DFT-r2SCAN gives orthorhombic triiron boride (Pnma) a relative change in cell parameter a (%) for a relative volume change of 1% of 0.36, a percent change in lattice parameter b per 1% change in volume of 0.31 and a relative change in cell parameter c (%) for a relative volume change of 1% of 0.33.
DFT-r2SCAN predicts that BaTb2ZnO5 (Pnma) has a relative change in cell parameter a (%) for a relative volume change of 1% of 0.32, a percent change in lattice parameter b per 1% change in volume of 0.29 and a relative change in cell parameter c (%) for a relative volume change of 1% of 0.40.
r2SCAN+rVV10 gives monoclinic tantalum(IV) telluride (C2/m) a relative change in cell parameter a (%) for a relative volume change of 1% of 0.55, a percent change in lattice parameter b per 1% change in volume of 0.17 and a relative change in cell parameter c (%) for a relative volume change of 1% of 0.48.
DFT-r2SCAN predicts that BiPdTeO6 (P-31c) (remark: In frozen waves, with the same functional and other k-points, the mode nearest to the one at 182 cm⁻¹ lies at 170, so that frequency is doubtful; In frozen waves, with the same functional and other k-points, the mode nearest to the one at 382 cm⁻¹ lies at 358, so that frequency is doubtful) has a relative change in cell parameter a (%) for a relative volume change of 1% of 0.19 and a relative change in cell parameter c (%) for a relative volume change of 1% of 0.61.
DFT-r2SCAN gives SrPt2Sb2 (strontium platinum antimonide) (P4/nmm) a relative change in cell parameter a (%) for a relative volume change of 1% of 0.40 and a relative change in cell parameter c (%) for a relative volume change of 1% of 0.20.
DFT-r2SCAN gives SrY2O4 (strontium yttrate) (Cmcm) a relative change in cell parameter a (%) for a relative volume change of 1% of 0.32, a percent change in lattice parameter b per 1% change in volume of 0.28 and a relative change in cell parameter c (%) for a relative volume change of 1% of 0.40.
DFT-r2SCAN gives ilmenite-type zinc tin trioxide (R-3) a relative change in cell parameter a (%) for a relative volume change of 1% of 0.25 and a relative change in cell parameter c (%) for a relative volume change of 1% of 0.51.
DFT-r2SCAN gives tetragonal zircon bismuth vanadium tetraoxide (I41/amd) a relative change in cell parameter a (%) for a relative volume change of 1% of 0.43 and a relative change in cell parameter c (%) for a relative volume change of 1% of 0.14.
DFT-r2SCAN predicts that Y3ScO6 (yttrium scandium oxide) (R-3) has a relative change in cell parameter a (%) for a relative volume change of 1% of 0.30 and a relative change in cell parameter c (%) for a relative volume change of 1% of 0.40.
DFT-r2SCAN predicts that BaTi2O5 (BT2) (Pnma) has a relative change in cell parameter a (%) for a relative volume change of 1% of 0.68, a percent change in lattice parameter b per 1% change in volume of 0.06 and a relative change in cell parameter c (%) for a relative volume change of 1% of 0.25.
DFT-r2SCAN predicts that Ba2SrO3 (barium strontium oxide) (Immm) has a relative change in cell parameter a (%) for a relative volume change of 1% of 0.34, a percent change in lattice parameter b per 1% change in volume of 0.34 and a relative change in cell parameter c (%) for a relative volume change of 1% of 0.32.
DFT-r2SCAN gives wurtzite-stannite CZSiS a relative change in cell parameter a (%) for a relative volume change of 1% of 0.36, a percent change in lattice parameter b per 1% change in volume of 0.36 and a relative change in cell parameter c (%) for a relative volume change of 1% of 0.28.